Simulation summary

monoclinic SnWMoSe6 (space group No. 8); DFT (r2SCAN) (remark: doubtful: the gap is so narrow that the bands may be crossed or inverted); calculated direct gap Eg,dir: 0.624 eV
cubic CsK3AuCl3 (space group No. 221); HISS+SOC; calculated direct gap Eg,dir: 4.525 eV
NaBaAgSnSe4 (space group I-4); PBEsol+SOC; calculated direct gap Eg,dir: 1.091 eV
ScGaF6 (space group R-3); hybrid DFT (HSE06); calculated direct gap Eg,dir: 9.294 eV